| Crystal | Case | Functional | Remark | Core-level Hf 4f7/2 binding-energy shift (relative to the substrate's own line) [eV] |
|---|---|---|---|---|
| clean monoclinic HfO2(-111) surface | surface Hf atom (bonded to 6 O, and to S of the adsorbate; 1.3 Å below the adsorbate-free surface's top heavy atom) beside reacted H2S (split into SH (on Hf) and H (on O)), coverage 0.76 per nm² | PBEsol ΔSCF on r2SCAN+rVV10 geometries | its lab check passed, but had no case like this; other products may be lower; less sure for a transition metal in a compound | -0.10 |